Computed values

compound & symmetry & system & theory & remark & result \\
\hline
TiSn2O6 & Pbcn & interstitial H & the study of a defect in HSE06 (with r2SCAN's lattice and size correction) & - & interstitial hydrogen's donor level below the conduction-band bottom, by HSE06 0.56 eV; defect's deepest level by HSE06, from the nearer band edge 0.56 eV; formation energy of interstitial H⁺ at the valence-band top, from H2 gas, by HSE06 -2.62 eV \\
α-LiGaO2 & R-3m & interstitial H & the study of a defect in HSE06 (with r2SCAN+rVV10's lattice and size correction) & - & interstitial hydrogen's donor level below the conduction-band bottom, by HSE06 0.92 eV; defect's acceptor level by HSE06, above the valence-band top 5.14 eV; defect's deepest level by HSE06, from the nearer band edge 0.92 eV; formation energy of interstitial H⁺ at the valence-band top, from H2 gas, by HSE06 -1.86 eV \\
orthorhombic TlOCN & Ima2 & H interstitial & the study of a defect in HSE06 (on r2SCAN's structures) & - & interstitial hydrogen's donor level below the conduction-band bottom, by HSE06 1.14 eV; defect's acceptor level by HSE06, above the valence-band top 2.27 eV; defect's deepest level by HSE06, from the nearer band edge 1.14 eV \\
kappa-gallium sesquioxide & Pna2$_{1}$ & H interstitial & a hydrogen-like model (on r2SCAN's band mass) & a hydrogen-like estimate & interstitial hydrogen's donor level below the conduction-band bottom, by HSE06 0.01 eV; defect's deepest level by HSE06, from the nearer band edge 0.01 eV \\